Computed values

Crystal & Symmetry & Case & Method & Defect formation energy [eV] \\
\hline
TaCo6Al5 & Cmmm & neutral Al vacancy (site 3 of 3), 36-atom cell, from the pure elements & PBEsol & 3.10 \\